Simulation summary

I$_{\mathrm{Se}}$ (site 2 of 2) in Hf$_{2}$SSe$_{2}$Te in P3m1, No. 156 (with 25% iodine) was studied in r2SCAN+D3(BJ), where its unit cell dimension a equals 3.774 Å, its c-axis lattice parameter equals 12.79 Å, its mean distance between the dopant and its 3 nearest neighbours equals 2.925 Å and its volume change per atom equals 1.904 %.

cubic GaLaO$_{3}$ was studied in DFT (PBE), where its unit cell dimension a equals 3.916 Å, its ρ equals 7.095 g/cm^3, its mean NN distance equals 2.120 Å and its average distance from Ga to its 6 nearest neighbors equals 1.958 Å. Measurements on GaLaO3 (perovskite, Pnma) find a density of 7.208 g/cm³ (from unit-cell volume).

Nb3AlC2 in P63/mmc was studied in DFT (PBEsol), where its unit cell dimension a equals 3.097 Å and its c-axis lattice parameter equals 19.05 Å.

Hf in Fm-3m, No. 225 was studied in DFT (PBEsol), where its unit cell dimension a equals 4.415 Å.

Within r2SCAN meta-GGA, N substituting for C in SnSi2CGe2 in P3m1 (1 in 4) is found to have a unit cell dimension a of 3.818 Å, a c-axis lattice parameter of 9.286 Å, a d$_{avg}$ (doped site to nearest atom) of 1.814 Å and a volume change per atom of 0.407 %.

Within r2SCAN meta-GGA, Ga$_{\mathrm{In}}$ (next to 1 As and 3 P) in AsIn$_{6}$P$_{5}$ in C222, No. 21 (1 in every 12 substituted) is found to have a unit cell dimension a of 5.906 Å, a unit-cell parameter b of 17.68 Å, a c-axis lattice parameter of 5.906 Å, a mean distance between the dopant and its 4 nearest neighbours of 2.426 Å and a volume change per atom of -1.904 %.

Within DFT-LDA, Ge$_{\mathrm{Sc}}$ in Li$_{5}$N$_{2}$ScTe in P4/mmm, No. 123 (1 in every 4 substituted) is found to have a unit cell dimension a of 4.127 Å, a c-axis lattice parameter of 7.822 Å, a mean distance between the dopant and its 2 nearest neighbours of 1.871 Å and a volume change per atom of 0.459 %.

Li$_{\mathrm{Hg}}$ in HgSTeZn in R3m, No. 160 (1 in every 7 substituted) was studied in r2SCAN meta-GGA, where its unit cell dimension a equals 4.222 Å, its c-axis lattice parameter equals 20.79 Å, its mean distance between the dopant and its 4 nearest neighbours equals 2.546 Å and its volume change per atom equals -1.762 %.

Within DFT (PBEsol), Fe substituting for Mn in PtMn in P4/mmm (1 in 16) is found to have a unit cell dimension a of 2.742 Å, a c-axis lattice parameter of 3.687 Å, a mean distance between the dopant and its 12 nearest neighbours of 2.691 Å and a volume change per atom of -0.222 %.

Ge$_{11}$Si$_{3}$ in Cm, No. 8 was studied in DFT (PBE), where its unit cell dimension a equals 6.974 Å, its unit-cell parameter b equals 4.025 Å and its c-axis lattice parameter equals 23.13 Å.

Te substituting for S in 2H-MoS2 in P63/mmc (1 in 16) was studied in PBE+D3(BJ), where its unit cell dimension a equals 3.166 Å, its c-axis lattice parameter equals 12.30 Å, its mean distance between the dopant and its 3 nearest neighbours equals 2.693 Å and its volume change per atom equals 2.929 %.

Within DFT-LDA, rock-salt LaSe in Fm-3m is found to have a unit cell dimension a of 5.978 Å, a ρ of 6.775 g/cm^3, a mean NN distance of 2.989 Å and a min. internuclear distance of 2.989 Å. As measured, LaSe (Fm-3m) has a = 6.06 Å (rock-salt).

Within r2SCAN meta-GGA, Sn substituting for Ti in HfTiO4 in I41md (1 in 6) is found to have a unit cell dimension a of 6.688 Å, a c-axis lattice parameter of 6.210 Å, a mean distance between the dopant and its 6 nearest neighbours of 2.062 Å and a volume change per atom of 1.287 %.

Ta substituting for Hf (next to 6 Te) in HfSeTe in P-6m2 (25% Ta) was studied in rev-vdW-DF2, where its unit cell dimension a equals 3.704 Å, its c-axis lattice parameter equals 13.43 Å, its mean distance between the dopant and its 6 nearest neighbours equals 2.813 Å and its volume change per atom equals -2.886 %.

Within r2SCAN meta-GGA, Cd in I4/mmm, No. 139 is found to have a unit cell dimension a of 3.905 Å, a c-axis lattice parameter of 2.917 Å, a ρ of 8.391 g/cm^3, a mean NN distance of 2.917 Å and a min. internuclear distance of 2.917 Å. Experiment gives Cd (P63/mmc) a density of 8.647 g/cm³ (294 K, X-ray).

Within DFT (PBE), Y$_{\mathrm{La}}$ in CaCu5-type Cu$_{5}$La (1 in every 6 substituted) is found to have a unit cell dimension a of 5.177 Å, a c-axis lattice parameter of 4.133 Å, a mean distance between the dopant and its 18 nearest neighbours of 3.170 Å and a volume change per atom of -1.090 %.

Within DFT (PBE), Sc2InAl3N6 in Amm2 is found to have a unit cell dimension a of 4.398 Å, a unit-cell parameter b of 4.403 Å and a c-axis lattice parameter of 12.93 Å.

Within DFT (PBEsol), B$_{\mathrm{C}}$ (site 5 of 5) in C$_{5}$Hf$_{2}$Si$_{3}$ in P3m1, No. 156 (1 in every 15 substituted) is found to have a unit cell dimension a of 3.280 Å, a c-axis lattice parameter of 13.60 Å, a mean distance between the dopant and its 4 nearest neighbours of 2.042 Å and a volume change per atom of 1.403 %.

Within DFT (PBE), Pb$_{\mathrm{Ga}}$ in AlGaN$_{2}$ in P3m1, No. 156 (1 in every 9 substituted) is found to have a unit cell dimension a of 3.200 Å, a c-axis lattice parameter of 5.222 Å, a mean distance between the dopant and its 4 nearest neighbours of 2.258 Å and a volume change per atom of 3.382 %.

Within r2SCAN meta-GGA, cubic BiRb$_{3}$ is found to have a unit cell dimension a of 9.000 Å, a ρ of 4.240 g/cm^3, a mean NN distance of 3.897 Å and an average distance from Rb to its 8 nearest neighbors of 3.897 Å. In experiments on BiRb3 (Fm-3m), a = 8.898 Å (Fe3Al type (D0_3)) and the density is 4.27 g/cm³ (cubic, X-ray density).

Se substituting for P in LiHgP in R3m (under +3% of biaxial strain in the (111) plane, 25% Se) was studied in DFT (PBE), where its unit cell dimension a equals 4.486 Å, its c-axis lattice parameter equals 10.97 Å, its mean distance between the dopant and its 8 nearest neighbours equals 2.827 Å and its volume change per atom equals 4.269 %.

Within DFT (PBE), In$_{\mathrm{Hf}}$ (site 1 of 2) in GeHf$_{2}$O$_{8}$Si in I-4, No. 82 (1 in every 4 substituted) is found to have a unit cell dimension a of 4.846 Å, a c-axis lattice parameter of 10.76 Å, a mean distance between the dopant and its 8 nearest neighbours of 2.296 Å and a volume change per atom of 1.804 %.

Within PBE+D3(BJ), Cl substituting for S in Mo2SSe3 in P-6m2 (1 in 6) is found to have a unit cell dimension a of 3.252 Å, a c-axis lattice parameter of 25.13 Å, a mean distance between the dopant and its 3 nearest neighbours of 2.529 Å and a volume change per atom of 0.545 %.

O$_{8}$Si$_{3}$Sn in C2, No. 5 was studied in DFT (PBEsol), where its unit cell dimension a equals 7.215 Å, its unit-cell parameter b equals 7.177 Å, its c-axis lattice parameter equals 7.232 Å, its ρ equals 2.935 g/cm^3, its mean NN distance equals 1.652 Å and its average distance from Sn to its 4 nearest neighbors equals 1.944 Å.